First-principles data

According to DFT-PBEsol, neutral Ti<sub>Sc</sub> in Pd<sub>2</sub>TiSc (P4/mmm, tetragonal) (32-atom cell, from the pure elements) has an E<sub>f</sub> of 0.9 eV. According to DFT-HSE06, a neutral Pt vacancy (next to 7 Al and 1 Ni) in Pt3NiCuAl7 (Amm2) (24-atom cell, from the pure elements) (remark: doubtful: it includes the strain energy of another functional's geometry) has an E<sub>f</sub> of 3.7 eV. According to MACE-MPA-0 (machine-learned potential), neutral Pt<sub>Ca</sub> (20-fold site) in Al<sub>2</sub>Pt<sub>7</sub>Ca<sub>3</sub> (C2/m, monoclinic) (36-atom cell, from the pure elements) has an E<sub>f</sub> of 2.2 eV. According to DFT-r2SCAN, neutral Ni<sub>Pt</sub> (5-fold site) in NiPt<sub>3</sub>Ca<sub>2</sub>Ge<sub>4</sub> (P-4m2, tetragonal) (30-atom cell, from the pure elements) has an E<sub>f</sub> of 0.7 eV.